Q: What does MACE-MPA-0 (machine-learned potential) give for Sb substituting for Cd (site 2 of 2) in CdAlGaS4 in P2 (1 in 4)?
A: The energy of substitution is 2.21 eV.

Task: estimate the DFT-PBE result for chlorine on the sulfur site in cubic PdS2 (substituted fraction x = 1/16).
Answer: energy of substitution 0.48 eV

Q: What does PET-MAD-S 1.6 (machine-learned potential) give for Mg substituting for Si (next to 1 Ge and 3 Si) in Ge2Si3 in Cm (1 in 18)?
A: The energy of substitution is 1.82 eV.

Q: What does MACE-MPA-0 (machine-learned potential) give for B substituting for Ge (4-fold site) in Ge5SiN8 in R-3m (1 in 10)?
A: The energy of substitution is 0.71 eV.

Task: estimate the DFT (LDA) result for bismuth on the tin site in SnSi5Ge6 in P3m1, no. 156 (substituted fraction x = 1/4) (remark: doubtful: it includes the strain energy of another functional's geometry).
Answer: energy of substitution 0.88 eV

Q: What does PBE+D3 give for silicon on the arsenic site (site 1 of 4) in ordered GaP0.2As0.8 in Cm, no. 8 (substituted fraction x = 1/20) (remark: doubtful: it includes the strain energy of another functional's geometry)?
A: The energy of substitution is 1.26 eV.

Q: What does DFT-r2SCAN give for gallium on the silicon site (site 1 of 2) in ordered W0.5Mo0.5SiC2 in P3m1, no. 156 (substituted fraction x = 1/8)?
A: The energy of substitution is 1.56 eV.

Q: What does DFT-r2SCAN give for zinc on the copper site in Cu2O in Pn-3m, no. 224 (substituted fraction x = 1/16) (remark: doubtful: it includes the strain energy of another functional's geometry)?
A: The energy of substitution is 0.38 eV.

Q: What does DFT-PBEsol give for tantalum on the niobium site in a sheet of WNbS4 (substituted fraction x = 1/6)?
A: The energy of substitution is 0.01 eV.

Task: estimate the DFT-r2SCAN result for indium on the cadmium site in chalcopyrite CdSiAs2 in I-42d, no. 122 (substituted fraction x = 1/8).
Answer: energy of substitution 0.83 eV

Q: What does vdW-DF2 give for Ta substituting for Sr in SrGa2 in P6/mmm (1 in 8) (remark: doubtful: it includes the strain energy of another functional's geometry)?
A: The energy of substitution is 5.40 eV.

Task: estimate the DFT (LDA) result for iridium on the platinum site in Pt2Si in I4/mmm, no. 139 (substituted fraction x = 1/16) (remark: doubtful: it includes the strain energy of another functional's geometry).
Answer: energy of substitution 0.15 eV

Q: What does DFT-PBEsol give for Ag substituting for Cu (site 3 of 3) in eta2-AlCu in C2/m (1 in 15)?
A: The energy of substitution is 0.60 eV.

Task: estimate the DFT-PBEsol result for germanium on the antimony site (site 3 of 5) in ordered Ga0.8Al0.2Sb in Cm, no. 8 (substituted fraction x = 1/15) (remark: doubtful).
Answer: energy of substitution 0.35 eV

Task: estimate the PBEsol+D3(BJ) result for indium on the cadmium site (site 2 of 4) in ordered CdSe0.25Te0.75 in Pm, no. 6 (substituted fraction x = 1/16) (remark: doubtful: it includes the strain energy of another functional's geometry).
Answer: energy of substitution 0.48 eV

Q: What does DFT (LDA) give for aluminum on the magnesium site in SnMgSSe in R3m, no. 160 (substituted fraction x = 1/7)?
A: The energy of substitution is 1.50 eV.

Q: What does PET-OMAD-S+D3(BJ) (machine-learned potential) give for Sb substituting for Ge in GeSSe in P3m1 (1 in 9)?
A: The energy of substitution is 0.29 eV.

Task: estimate the PET-OMat-S (machine-learned potential) result for Ir substituting for Co (next to 3 Co, 5 Fe and 4 Mn) in MnFe2Co2 in Imm2 (1 in 14).
Answer: energy of substitution -0.29 eV

Q: What does DFT-PBEsol give for tin on the antimony site (next to 1 Al and 3 B) in AlBSb2 in P3m1, no. 156 (substituted fraction x = 1/18)?
A: The energy of substitution is -0.24 eV.

Q: What does DFT-PBE give for Hg substituting for Al in chalcopyrite AgAlSe2 in I-42d (1 in 8)?
A: The energy of substitution is 2.54 eV.

Task: estimate the DFT-PBEsol result for lead on the indium site in In2Ge2O7 in Fd-3m, no. 227 (substituted fraction x = 1/8) (remark: doubtful: it includes the strain energy of another functional's geometry).
Answer: energy of substitution 2.13 eV

Task: estimate the PET-OMat-S (machine-learned potential) result for lead on the gallium site (site 1 of 2) in Al3Ga2InAs6 in Pm, no. 6 (substituted fraction x = 1/4).
Answer: energy of substitution 1.32 eV

Q: What does PET-OMat-S (machine-learned potential) give for silicon on the aluminum site in ordered Ga0.75Al0.25N in P-43m, no. 215 (substituted fraction x = 1/4)?
A: The energy of substitution is 0.80 eV.

Q: What does PBE+D3(BJ) give for chlorine on the selenium site (site 2 of 5) in ordered HfSnS1.5Se2.5 in Pm, no. 6 (substituted fraction x = 1/10) (remark: doubtful)?
A: The energy of substitution is -1.24 eV.